Calculations on ZnIr<sub>2</sub>Ca<sub>2</sub>Ge<sub>3</sub> [Cm] with DFT (r2SCAN) yield a V<sub>zz</sub> at the Zn nucleus of 6.44 ×10²¹ V/m², an asymmetry parameter of the electric field gradient at Zn of 0.32, a magnitude of the Zn quadrupole coupling constant of 19.0 MHz and a highest Zn NQR frequency of 5.59 MHz.
With DFT (r2SCAN), we obtain for La2Au4Zn3Sn [P-4m2] a V<sub>zz</sub> at the La nucleus of 5.40 ×10²¹ V/m², an asymmetry parameter of the electric field gradient at La of 0.33, a magnitude of the La quadrupole coupling constant of 26.9 MHz, a highest La NQR frequency of 5.70 MHz, a V<sub>zz</sub> at the Sn nucleus of -7.44 ×10²¹ V/m² and an asymmetry parameter of the electric field gradient at Sn of 0.00.
With r2SCAN+rVV10, we obtain for PbLi<sub>6</sub>I<sub>8</sub> [Fm-3m] a V<sub>zz</sub> at the Li nucleus of -0.009 ×10²¹ V/m², an asymmetry parameter of the electric field gradient at Li of 0.83, a magnitude of the Li quadrupole coupling constant of 0.0089 MHz, a highest Li NQR frequency of 0.0049 MHz and a V<sub>zz</sub> at the Pb nucleus of 0.00 ×10²¹ V/m².
With DFT (r2SCAN), we obtain for InRh<sub>2</sub>Mg<sub>2</sub>Sc<sub>5</sub> [P4/mbm] a V<sub>zz</sub> at the Mg nucleus of 0.60 ×10²¹ V/m², an asymmetry parameter of the electric field gradient at Mg of 0.90, a magnitude of the Mg quadrupole coupling constant of 2.89 MHz, a highest Mg NQR frequency of 0.777 MHz, a V<sub>zz</sub> at the Rh nucleus of 9.01 ×10²¹ V/m² and an asymmetry parameter of the electric field gradient at Rh of 0.49.